Computed values

## orthorhombic TmCoGe [Pnma, no. 62]
DFT-r2SCAN results
upshift of the highest-wavenumber Raman line at 1% compressive linear strain: 11.1 1/cm

## monoclinic IrAl2Si2 [C2/m, no. 12]
DFT-PBEsol results
upshift of the highest-wavenumber Raman line at 1% compressive linear strain: 22.9 1/cm

## NbPtGe [Pnma]
DFT-r2SCAN results
upshift of the highest-wavenumber Raman line at 1% compressive linear strain: 14.5 1/cm

## tetragonal BaZn2Ge2 [I4/mmm, no. 139]
DFT-r2SCAN results
upshift of the highest-wavenumber Raman line at 1% compressive linear strain: 12.2 1/cm

## orthorhombic PdSi
DFT-r2SCAN results
upshift of the highest-wavenumber Raman line at 1% compressive linear strain: 16.2 1/cm